Calculated properties

Q: What does r2SCAN on r2SCAN+rVV10 geometries give for an O atom (bonded to C and Si, and to Ga of the surface) of intact adsorbed Si(OEt)4 on a-InGaZnO4 (6.9 OH/nm²) (coverage 0.86 per nm²) (remark: one small patch, and a learned potential made the glass; the surface is metastable, as it has a lower form; partly dissociated, with a bond stretched by over 18%; a bond of the surface opens)?
A: The atoms-in-molecules (AIM) charge on O in the ground state is -1.28 e, the final-state Bader charge of O, including the core-hole charge is -0.76 e and the Bader electron gain ΔN of the adsorbate in response to core ionization (overestimates the transferred charge) is 0.21.

Task: estimate the rev-vdW-DF2 on r2SCAN+rVV10 geometries result for one molybdenum atom on an unsupported 1T-phase TiS2 monolayer with one sulfur vacancy on the upper side (remark: the same calculation in r2SCAN+rVV10 missed its lab check).
Answer: E_ads at the most favorable site, referenced to the isolated atom, positive for binding 4.95 eV, saddle-point energy for permeation relative to the free atom -3.40 eV, energy of the most strongly bound site measured from the adatom state on the pristine sheet 0.06 eV and energy at the top of the pass-through path measured from the adatom state on the pristine monolayer 1.60 eV

Q: What does LDA give for gallium and tantalum co-doped tetragonal-phase Hf0.5Zr0.5O2 (P42/nmc), at 3.12% and 3.12% of cation sites, respectively (stress-free, one quasi-random Hf15Zr15GaTaO64 cell) (remark: not checked against measurements)?
A: The smallest of the three pseudocubic lattice parameters is 5.009 Å, the intermediate axis length of the pseudocubic unit cell is 5.012 Å and the largest of the three pseudocubic cell lengths is 5.108 Å.

Task: estimate the RPBE//rev-vdW-DF2 result for IrF5* on Ir(111) (remark: the same calculation in rev-vdW-DF2 missed its lab check on binding energies).
Answer: ΔG_ads (harmonic approximation, 200 °C, 10 Pa) -0.69 eV, ΔG_ads (harmonic approximation, 300 °C, 10 Pa) -0.40 eV and ΔG_ads (harmonic approximation, 400 °C, 10 Pa) -0.11 eV

Task: estimate the r2SCAN+rVV10 result for the reaction Si-O + HF → Si-F + H-O of one molecule with one Si-O bond in amorphous Zn2SiO4 (at one 1.65 Å bond picked as typical, with the attacked Si bonded to 4 O, and the leaving O to 1 Si and 2 Zn at angles of 117° and 134° to the bond, at the transition state) (remark: a learned potential made the glass; other bonds change too; the highest of 3 saddles).
Answer: imaginary-mode wavenumber with the rest of the host held rigid 97 1/cm, Si···O separation of the attacked centre and the leaving atom 2.19 Å, d(Si–F) between the attacked atom and the F from the molecule 1.74 Å, F(molecule)–H(transferred) distance 2.03 Å and separation between the departing oxygen and the hydrogen being transferred 0.98 Å

Q: What does r2SCAN+rVV10 give for scandium-doped wurtzite AlN (8.33% of cation sites) (stress-free, one quasi-random Al44Sc4N48 cell, single domain)?
A: The clamped-ion piezoelectric coefficient e33 is -0.46 C m⁻², the ionic contribution to the piezoelectric coefficient e33 is 2.21 C m⁻² and the clamped-ion elastic stiffness C33 is 442 GPa.

Q: What does ωB97X-D3(BJ) give for gaseous RuO3(OSi(OSiH3)3)(OH) (remark: a species has a lower, rearranged form)?
A: The μ is 0.40 D.

Task: estimate the PBE0-D3(BJ)//ωB97X-D3(BJ) (ωB97X-V for some structures) result for the gas-phase oxidative addition Ru(C6H6) + CH3CH2I → Ru(C2H5)(C6H6)I (remark: the same calculation in ωB97M-V missed its lab check on transition metals' reaction enthalpies).
Answer: ΔH of reaction at 298 K -292.6 kJ/mol

Q: What does transition-state theory on rev-vdW-DF2//r2SCAN+rVV10 give for the reaction O-[C5H15N2Si]* + MoO2Cl2 → O-MoOCl2(O[C5H15N2Si])* at a full inhibitor layer of tris(dimethylamino)(methyl)silane (bound by SiMe(NMe2)3 + H* → SiC5H15N2* + C2H7N; 1.4 per nm²) on a-SiO2 (4.1 OH/nm²) (1.45 nm² cell, gas at 10 Pa) (remark: not checked against measurements; a higher saddle may lie on the way; an unconfirmed saddle; one patch of a glass that a learned potential made; other bonds change too; the product can fall back, so it assumes a further step that takes 1 s; the slab has a lower form; with estimated vibrations)?
A: The base-10 logarithm of the per-site net rate in s⁻¹ at 250 °C, assuming no competing reactions is -7.3, the base-10 logarithm of the per-site net rate in s⁻¹ at 400 °C, assuming no competing reactions is -8.9 and the base-10 logarithm of the per-site net rate in s⁻¹ at 550 °C, assuming no competing reactions is -9.9.

Q: What does HSE give for V_Si near the interface of a pseudomorphic Si0.75Ge0.25 epilayer on Si(001) (7.6 Å into the Si0.75Ge0.25 from interface 1, at a site bonded to 1 Ge + 3 Si) (remark: one site in one model; shallow levels aren't counted)?
A: The q(E_F = E_VBM), Si0.75Ge0.25 is 0.00 e and the most stable defect charge when the Fermi energy is at the bottom of the Si0.75Ge0.25 conduction band is -2 e.

Q: What does B3LYP-D4/C-PCM with no outer waters give for [Ti(SO4)(H2O)5]²⁺ in aqueous solution (pentagonal bipyramidal, singlet, ligand bound by 2 sulfuryl O; ligand, in any protonation state: sulfate)?
A: The shortest bond length from Ti to the ligand's sulfuryl O is 1.967 Å, the longest bond length from Ti to the ligand's sulfuryl O is 1.983 Å, the d_min(Ti–OH2) is 2.014 Å and the Ti–H2O bond length (max) is 2.131 Å.

Task: estimate the LDA result for a stack of MoS2, MoS2 and WS2 (bottom to top) in AbA BcB CbC stacking (sites lettered from the bottom, anions in capitals, strained to a common lattice) (remark: not checked against measurements; the LDA lacks long-range dispersion).
Answer: interlayer binding energy per interface 12.82 meV Å⁻²

Task: estimate the PBE0-D3(BJ) result for the gas-phase reaction La(dmap)3 + H2O → La(OH)(dmap)2 + Hdmap (dmap: 1-dimethylamino-2-propoxo) (remark: not checked against measurements; the saddle lies below the separated products; the reactants first form a complex; the barrier from the reactants' complex may be much higher).
Answer: ΔH‡ (298 K), one step, relative to separated reactants -59.0 kJ/mol and activation entropy at 298 K and 1 bar for a single step, relative to separated reactants -164 J/(mol K)

Q: What does HSE give for an O vacancy near the interface of amorphous Al2O3 on amorphous SiO2 (4.5 Å into the amorphous SiO2 from interface 2, at a site bonded to 2 Si) (remark: one site in one model; this method missed its lab check)?
A: The 29Si isotropic hyperfine interaction at the main spin-bearing atom, charge state +1 is -1218.4 MHz.

Task: estimate the a collision-limit estimate on r2SCAN-D4//PBE0-D3(BJ) result for the gas-phase reaction [PbH2]2 → 2 PbH2 (remark: not checked against measurements).
Answer: upper limit of log10 k∞ (k∞ in s⁻¹) at 200 °C 0.4, upper limit of log10 k∞ (k∞ in s⁻¹) at 300 °C 3.2 and upper limit of log10 k∞ (k∞ in s⁻¹) at 400 °C 5.2

Q: What does r2SCAN+rVV10 give for a Pca2_1 ZrO2 (011) slab in vacuum (8 cation layers) (polar axis c, at +3% biaxial strain, with 1 × (OH⁻ added on the positive face and H⁺ added on the negative face) per 40 Å² cell) (remark: not checked against measurements; sensitive to the arrangement of H)?
A: The E_vac at the face with positive polarisation charge referenced to E_vac at the face with negative polarisation charge is 1.68 eV.